formula & case & method & shortest Mo–Mo bond length [Å] & longest Mo-Mo bond distance [Å] & Mo–N bond length to the adsorbate [Å] \\
\hline
clean Mo(110) & surface Mo atom (bonded to 10 Mo, and to N of the adsorbate; 0.2 Å above the adsorbate-free surface's top heavy atom; one of 3 alike) beside intact adsorbed Zr(NEtMe)4, adsorbate coverage of 0.65 per nm² & r2SCAN+rVV10 & 2.72 & 3.20 & 2.32 \\